Calculated properties

When a C interstitial in AlNi₃ (space group Pm3̄m) (C at the most stable site, with 6 Ni neighbors, diamond reference) is calculated with PBEsol on rescaled r²SCAN geometries (remark: not checked against measurements; run without spin, though r2SCAN would give the crystal moments), the solution energy without ZPE correction is -0.57 eV. We ran HSE06 on r²SCAN geometries on ruthenium interstitial in amorphous Y₂Si₂O₇ (q = +4, EF = Eg/2 above the VBM, average of the lowest-energy sites of all cells) (remark: not checked against measurements; a learned potential made the glass) and found that its solution energy relative to a free Ru atom is -0.55 eV.